Calculated properties

Calculations on the N-Sc pair (N_O–Sc_Hf) in hafnium oxide HfO₂ (Pca2₁, orthorhombic) (in its lowest form at each charge) with r2SCAN meta-GGA (remark: its two charges lie on unlike sites or axes; not checked against measurements) yield a transition level above valence band (+2/+1) of 1.00 eV, a pressure coefficient of the transition level's height above the valence band (+2/+1) of 4 meV/GPa and a pressure coefficient of the transition level's depth below the conduction band (+2/+1) of 7 meV/GPa. Calculations on Ru in an interstitial position (Ruᵢ) in indium aluminum phosphide InAl₃P₄ (P4̄3m, cubic) (an ordered alloy) with HSE06 hybrid DFT (remark: a lower state may be missing; less sure for a partly filled d or f shell; a charge may not be stable; the host's gap may be too narrow; this method missed its lab check) yield a transition level above valence band (0/-1) of 2.09 eV, a transition level below conduction band (0/-1) of 0.31 eV, a transition level above valence band (-1/-2) of 2.12 eV and a transition level below conduction band (-1/-2) of 0.28 eV. Calculations on Er at the Si position (Er_Si) in hafnon (HfSiO₄) with DD-RSH-CAM (remark: this method missed its lab check; 4f levels left out) yield a transition level above valence band (0/-1) of 2.64 eV and a transition level below conduction band (0/-1) of 6.25 eV. With r2SCAN meta-GGA, we obtain for the In-vacancy pair (In_Ga–Va_Ga) in α-GaN (net spin 2 μB at charge -1 and 1 μB at charge -2, in a metastable form at charge -2) (remark: this method missed its lab check) a transition level above valence band (-1/-2) of 1.40 eV and a transition level below conduction band (-1/-2) of 0.97 eV. Calculations on an aluminum–nitrogen divacancy (Va_Al–Va_N) in w-AlN (net spin 0 μB at charge 0 and 1 μB at charge -1) with HISS (remark: this method missed its lab check) yield a transition level above valence band (0/-1) of 2.91 eV and a transition level below conduction band (0/-1) of 3.71 eV. Calculations on Hg on Al's site in α-Al2O3 (R-3c) (net spin 2 μB at charge +1 and 1 μB at charge 0) with r2SCAN meta-GGA (remark: this method missed its lab check) yield a transition level above valence band (+1/0) of 1.04 eV and a transition level below conduction band (+1/0) of 6.11 eV. Calculations on Si on C's site next to interstitial F in 4H-SiC (P63mc) (on the quasi-cubic site of C, net spin 0 μB at charge +3 and 1 μB at charge +2) with HSE06 hybrid DFT (remark: one charge is never the lowest (negative U)) yield a transition level above valence band (+3/+2) of 1.03 eV and a transition level below conduction band (+3/+2) of 2.11 eV. Calculations on gallium atom replacing molybdenum in a free-standing 2H-MoTe₂ monolayer with r2SCAN+rVV10 (remark: such values missed their lab check) yield a transition level above valence band (+1/0) of 0.01 eV, a transition level below conduction band (+1/0) of 1.16 eV, a transition level relative to the vacuum level (+1/0) of -5.06 eV, a transition level above valence band (0/-1) of 0.69 eV, a transition level below conduction band (0/-1) of 0.49 eV and a transition level relative to the vacuum level (0/-1) of -4.39 eV. Calculations on Zn in an interstitial position (Znᵢ) in cubic BN with HSE06 hybrid DFT (remark: a lower state may be missing; the guest may have taken a host atom's site; not converged with the cell's size; the host's gap may be too narrow; this method missed its lab check) yield a transition level above valence band (+2/0) of 2.62 eV, a transition level below conduction band (+2/0) of 3.17 eV, a transition level above valence band (0/-2) of 5.02 eV and a transition level below conduction band (0/-2) of 0.77 eV.